Calculated properties

BaSrSi4 [P-3m1] by r2SCAN+rVV10 → cell volume per atom 24 A^3/atom